r²SCAN gives AlBe4Ir [F-43m, cubic] a formation energy of -0.63 eV/atom.